near-interface Si dangling bond with three C back-bonds at SiO2 on both polar faces of 4H-SiC, in model 3, 0.6 Å into the 4H-SiC from interface 1, the Si face, (0001), of 4H-SiC against SiO2, total charge 0, reaction: Si• + H2 → Si-H + H by r2SCAN+rVV10 (remark: one path at one site in one model; the same calculation in HSE06 missed its lab check) => reaction energy from isolated reactants to isolated products 0.74 eV